compound	symmetry	functional	formation energy from the elements [eV per atom]
Sn₂Pd₂Eu	P4/nmm, #129	SevenNet-0 (machine-learned potential)	-0.74